First-principles data

crystal  space group  functional  electronic density of states at the Fermi level N(E_F) [per eV per atom]
Ba2Al3Si  Pmm2  r2SCAN  0.52